Computed values

HSE06 run on V_C near the interface of SiO2 on the polar faces of 4H-SiC, in 4H-SiC, 3.1 Å from interface 2 on the C face (000-1) facing SiO2, bonded to 4 Si (remark: one site in one model; this method missed its lab check) finished: vertical level above valence band of 4H-SiC (charge +2 to +1) = 1.85 eV, relaxation energy after the vertical transition (charge +2 to +1) = 0.56 eV, vertical level above valence band of 4H-SiC (charge +1 to +2) = 0.75 eV, relaxation energy after the vertical transition (charge +1 to +2) = 0.55 eV, mass-weighted displacement ΔQ between the charge states (+2/+1) = 1.4 amu^½ Å